Calculated properties

Q: What does r2SCAN+rVV10 give for a self-trapped hole in LaYTe3 in Cmcm (remark: no self-trapped carrier was found)?
A: The energy gain upon self-trapping is 0.00 eV.

Q: What does r2SCAN with HSE06 band edges give for the Cl_O defect in Hg₂AsO₄F in C2/c, No. 15 (frac. coords [0.14, 0.3, 0.36], Wyckoff symbol 8f)?
A: The ε(+/0) − E_v is 2.18 eV and the E_c − ε(+/0) is 0.03 eV.

Task: estimate the r2SCAN+U result for the FeCaO₂Cl(101̄) surface in C2/m, No. 12 (top layer Cl, then FeO₂, from the bulk band edges).
Answer: electron affinity 3.63 eV

Q: What does r2SCAN+rVV10 with HSE06 band edges give for the V_Se defect in ScAgP₂Se₆ in P3̄1c, No. 163 (Δμ at the growth limit of lowest defect ΔH_f) (remark: further charges may be stable)?
A: The defect formation energy with E_F halfway between the VBM and CBM is 1.01 eV.